Computed values

Crystal	Space group	Case	Theory	Remark	Result
Mg2YAg	Cmcm	neutral Y-on-Mg antisite, 32-atom cell	r²SCAN	-	density of states within about 0.4 eV of the Fermi energy 0.629 states/eV per atom
Ca2Cu3AlGe4 (calcium copper aluminum germanide)	No. 115	neutral N at an interstitial site, supercell size: 30 atoms	HSE06	-	density of states within about 0.4 eV of the Fermi energy 0.216 states/eV per atom
Ni5Al3 intermetallic	No. 65	Zn substituting for Ni (next to 4 Al and 8 Ni), site fraction 1/20	r²SCAN+rVV10	-	density of states within about 0.4 eV of the Fermi energy 0.464 states/eV per atom
ScIn6GaN8 (scandium indium gallium nitride)	No. 6	neutral antisite Ga on the In sublattice (site 5 of 6), 32-atom supercell, referenced to the pure elements	LDA	doubtful: it includes the strain energy of another functional's geometry	defect formation energy -0.77 eV
ordered BaS0.2Se0.8(100) slab	No. 71	slab thickness = 4.6 Å	PBEsol	-	surface energy per unit area 0.50 J m-2
CaPtGe	Imm2	Zn substituting for Pt, 1 in 8	r²SCAN+SOC	-	density of states within about 0.4 eV of the Fermi energy 0.292 states/eV per atom
Na2BeGeSe4	I-4	-	vdW-DF3-opt2	-	theoretical bandgap energy 1.94 eV
PbFCl-type CeOCl	-	-	r²SCAN	-	largest local magnetic moment (spin contribution) 0.969 Bohr magnetons
InAl5AsSb5	P3m1	Pb substituting for Al (site 1 of 5), 1 in 20	HSE06	-	theoretical largest Eg near the Fermi energy 0.260 eV; theoretical gap between the highest occupied and lowest unoccupied levels 0.000 eV
WFeCo2 intermetallic	No. 123	Mn substituting for Fe, site fraction 1/8	r²SCAN	doubtful: the cells may be in different spin or electronic states, so their differences needn't come from the stated change	ΔE_sub -2.35 eV
Y2ZnAl intermetallic	No. 225	(110) slab, slab thickness = 12.6 Å	HSE06	-	theoretical bandgap energy 0.00 eV
Ca2Cu7Al3	P2/m	neutral Al-on-Cu antisite (site 1 of 5), 24-atom cell	LDA	-	density of states within about 0.4 eV of the Fermi energy 0.429 states/eV per atom
BaFeP (barium iron phosphide)	No. 129	neutral Ba vacancy defect, 24-atom supercell, referenced to the pure elements	r²SCAN	-	defect formation energy 2.08 eV
Ba3SrIr8Cu2Sb6	Fmm2	-	PBEsol	-	density of states within about 0.4 eV of the Fermi energy 0.561 states/eV per atom; alloy formation enthalpy from the P-4m2 parent compounds Sr2Ir4CuSb3 and Ba2Ir4CuSb3 0.249 meV atom⁻¹
Ca3La4 intermetallic	No. 139	(101) slab, slab thickness = 7.4 Å	MACE-MPA-0 (machine-learned potential)	-	surface energy per unit area 0.61 J m-2
Zr2V3Al intermetallic	No. 166	Si substituting for Al, site fraction 1/4	PET-MAD-S 1.6 (machine-learned potential)	-	ΔE_sub -1.32 eV
HfPdNi	I4mm	(110) surface, 9.3 Å film	PBEsol	-	theoretical bandgap energy 0.00 eV
MnPdO4 (manganese palladium oxide)	No. 14	Pt substituting for Pd, site fraction 1/6	MS1	-	net spin magnetic moment per cell 0.000 Bohr magnetons; largest local magnetic moment (spin contribution) 2.634 Bohr magnetons
ordered WS0.5Te1.5	No. 164	-	r²SCAN+rVV10	-	theoretical gap between the highest occupied and lowest unoccupied levels 0.070 eV
Rh2Au3Zn4 intermetallic	No. 164	(10-10) slab, slab thickness = 7.4 Å	PBEsol	-	surface energy per unit area 1.63 J m-2
AgInSn2	P4/mmm	(110) surface, 9.3 Å film	optB88-vdW	doubtful	work function Φ 4.10 eV
AcCoOsO6 (actinium cobalt osmium oxide)	No. 149	neutral O vacancy defect, supercell size: 27 atoms	PBEsol	-	density of states within about 0.4 eV of the Fermi energy 0.555 states/eV per atom; DOS spin polarization near EF 17.78 %; net spin magnetic moment per cell 3.783 Bohr magnetons; largest local magnetic moment (spin contribution) 0.939 Bohr magnetons
ordered Ti0.25Hf0.75Se2	No. 10	-	r²SCAN+D3(BJ)	doubtful	electron band mass 0.46 m_0
Sn3TiS7Se	No. 160	neutral S vacancy defect (site 3 of 3), supercell size: 24 atoms	SCAN+rVV10	-	theoretical largest Eg near the Fermi energy 0.324 eV; theoretical gap between the highest occupied and lowest unoccupied levels 0.324 eV
Mg3SbAs5	No. 9	-	r²SCAN	-	formation energy -0.34 eV/atom
BaAuAl2Ge	I4mm	-	PBEsol	-	density of states within about 0.2 eV of the Fermi energy 0.304 states/eV per atom; G_VRH 40.43 GPa; VRH Young's modulus 102.0 GPa; elastic stiffness c11 110.6 GPa; elastic stiffness c12 51.92 GPa; elastic stiffness c13 51.57 GPa
Y6MnAs2 (yttrium manganese arsenide)	No. 157	-	r²SCAN	-	density of states within about 0.4 eV of the Fermi energy 0.511 states/eV per atom; DOS spin polarization near EF 2.03 %; largest local magnetic moment (spin contribution) 3.865 Bohr magnetons
VSi2O6(001) slab	No. 15	slab thickness = 10.0 Å	HSE06	doubtful: the run may have ended in a false, metastable or unconverged electronic or spin state	work function Φ 6.47 eV
Ti2TaPt3 intermetallic	No. 74	Mn substituting for Ti (next to 8 Pt, 2 Ta and 2 Ti), site fraction 1/12	r²SCAN	doubtful: the cells may be in different spin or electronic states, so their differences needn't come from the stated change	ΔE_sub 0.42 eV
Mg3CdZn2Se6	Cm	neutral Mg vacancy (site 1 of 3), 36-atom cell	r²SCAN	doubtful: the moment doesn't fit the electron count, so bands are partly filled on this k-mesh	net spin magnetic moment per cell 1.873 Bohr magnetons; largest local magnetic moment (spin contribution) 0.264 Bohr magnetons
Ga5InAs3Sb3	No. 25	neutral Sb vacancy defect (site 3 of 3), supercell size: 24 atoms	B3LYP	-	theoretical gap between the highest occupied and lowest unoccupied levels 0.000 eV
ordered CdSe0.75S0.25	No. 38	-	Stillinger-Weber (force field)	-	incompressibility 52 GPa